First-principles data

Formula, Space group, System, Method, Remark, Result
NiAu7, Fm-3m, -, LDA, -, ΔH_f 0.1 eV per atom
KCu3O2, P-3m1, with the lattice vectors of RbCu3O2, HSE06, -, calculated lowest direct band-gap energy E_dir 2.749 eV
CaRh3Ga2, P6/mmm, -, PBEsol, doubtful, electronic DOS in a window of about ±0.2 eV centered on the Fermi energy 0.529 states/eV per atom
Ti4ZnC2S, P-6m2, -, SG4, -, calculated energy gap 0.0 eV
B2 TiAl, Pm-3m, -, r2SCAN, -, average volume per atom 16 A^3/atom
CdSnBr6, R-3, -, r2SCAN+rVV10, -, average volume per atom 29 A^3/atom
Ti2MoWGe4Si4, C222, -, PET-OMat-S (machine-learned potential), -, average volume per atom 15 A^3/atom
W4AuSnC2, P-6m2, -, PBEsol, -, average volume per atom 14 A^3/atom